Simulation summary

Al₆AsSb₅ (space group Cm), P dopant on a Sb site (site 4 of 5), 1-in-30 replacement / MACE-MPA-0 (machine-learned potential) / substitution energy: -0.6 eV
Y₄O (space group Pm3̄m), Hf dopant on an Y site (12-fold site), 1-in-32 replacement / rev-vdW-DF2 (remark: doubtful: it includes the strain energy of another functional's geometry) / substitution energy: 0.1 eV
Ca2Ru2O7 (space group I41/amd), F substituting for O (next to 2 Ru), 1 in 28 / DFT (PBEsol) / substitution energy: -1.5 eV
HfTaSn₂S₈ (space group C2/m), Ge dopant on a Sn site, 1-in-4 replacement / r2SCAN+D3(BJ) / substitution energy: 0.7 eV
Zr3AlC2 MAX phase (space group P63/mmc), Sn substituting for Al, 1 in 6 / hybrid DFT (HSE06) / substitution energy: -0.8 eV
PdSn5 (space group Fmmm), Co substituting for Pd, 1 in 4 / DFT (PBEsol) / substitution energy: 1.1 eV
Rh₂Al₅ (space group P6₃/mmc), Sn dopant on an Al site (next to 8 Al and 4 Rh), 1-in-20 replacement / SevenNet-0 (machine-learned potential) / substitution energy: 0.9 eV
Ag₂VAsO₆ (space group P1̄), Ge dopant on an As site, 1-in-4 replacement / hybrid DFT (HSE06) (remark: doubtful: it includes the strain energy of another functional's geometry) / substitution energy: 0.8 eV
CaLaBi₆ (space group P4/mmm), In dopant on a Bi site (next to 8 Bi and 4 Ca), 1-in-24 replacement / TM (remark: doubtful: it includes the strain energy of another functional's geometry) / substitution energy: 0.1 eV
Ti5Se4 (space group I4/m), Cl substituting for Se, 1 in 12 / hybrid DFT (HSE06) / substitution energy: 0.9 eV
ScTa₂Fe₉ (space group C2/m), Pb dopant on a Ta site, 1-in-6 replacement / MACE-MPA-0 (machine-learned potential) / substitution energy: 2.1 eV
Cu₂HgSnTe₄ (space group I4̄2m), B dopant on a Cu site, 1-in-8 replacement / DFT (r2SCAN) / substitution energy: 3.0 eV